Simulation summary

r²SCAN gives H interstitial in amorphous InGaZnO4 (H in a hydroxyl, charge state q = -1, hydroxyl O attached to Ga at 1.98 Å and to In at 2.14 Å, next O 1.82 Å from this H) (remark: a learned potential made the glass; this method's wavenumbers just missed their lab check) a harmonic O-H stretching frequency of 3274 1/cm, a d_O-H of 0.988 Å and a Bader atomic charge of H of 0.62 e.